{"formula": "B at a subsurface interstitial site of the Al/Sc-terminated Al3Sc(111) surface", "case": "energetically most favourable site 2.15–4.3 Å into the slab, at 1.1 B atoms per square nanometre", "xc": "rev-vdW-DF2", "remark": "a host atom moved far off its site", "ν_min(B) (lowest of 3 modes, fixed host) [1/cm]": 282, "B local vibrational mode (LVM) frequency, middle of three, host frozen [1/cm]": 312, "highest of the three B normal-mode frequencies in a rigid host [1/cm]": 513}
{"formula": "B* on Cu(111)", "case": "2.0 B/nm², most stable site", "xc": "rev-vdW-DF2", "ν_min(B) (lowest of 3 modes, fixed host) [1/cm]": 378, "B local vibrational mode (LVM) frequency, middle of three, host frozen [1/cm]": 383, "highest of the three B normal-mode frequencies in a rigid host [1/cm]": 492}
{"formula": "transition state for B penetration into the Al-terminated Al3Ta(110) surface", "case": "B coverage 1.4 atoms/nm², between the most stable subsurface sites at depths of up to 2.15 Å and 2.15–5 Å", "xc": "rev-vdW-DF2", "lower frequency of the two B modes orthogonal to the reaction coordinate in a rigid host [1/cm]": 496, "larger of the two boron normal-mode frequencies transverse to the reaction path with the host immobilized [1/cm]": 804}
{"formula": "Si-terminated CoSi2(111) with subsurface interstitial B", "case": "B in its lowest-energy position at depths up to 2.58 Å, 2.0 atoms nm⁻²", "xc": "rev-vdW-DF2", "remark": "metastable, as a structure with a displaced host atom lies over 1 eV lower", "ν_min(B) (lowest of 3 modes, fixed host) [1/cm]": 380, "B local vibrational mode (LVM) frequency, middle of three, host frozen [1/cm]": 518, "highest of the three B normal-mode frequencies in a rigid host [1/cm]": 654}